Calculated properties

Formula & Space group & System & Functional & Remark & Atomic p spin population ρ$_{p}$ (PAW sphere) [electrons] \\
\hline
α-Al2O3 & R-3c & interstitial O, charge +1, spin 1/2, about C1 symmetry, nucleus: O with 4 Al at 1.88 to 1.94 Å, 2.3 Å from the atom with the most spin & HSE06 & - & 0.030 \\
alpha-quartz SiO$_{2}$ & P3$_{2}$21, no. 154 & (B$_{\mathrm{Si}}$–C$_{\mathrm{O}}$) defect complex, charge 0, spin 1/2, about C1 symmetry, nucleus: O with 1 C at 1.38 Å and 1 Si at 1.63 Å, 1.38 Å from the atom with the most spin & HSE06 & - & 0.086 \\
monoclinic HfO$_{2}$ & P2$_{1}$/c, no. 14 & point defect In$_{\mathrm{Hf}}$, charge 0, spin 1/2, about C1 symmetry, nucleus: O with 2 Hf at 2.03 to 2.08 Å and 1 In at 2.09 Å, 2.72 Å from the atom with the most spin & HSE06 & a lower, rearranged state exists & 0.027 \\